Calculated properties

compound & symmetry & system & theory & result \\
\hline
MgLi$_2$SiSSe$_3$ & Cm & - & r2SCAN & ε$_s$ 6.8 \\
MgO2 & Pa-3 & -2% biaxial strain in the (001) plane & r2SCAN & volume per atom 9.1 Å³ per atom \\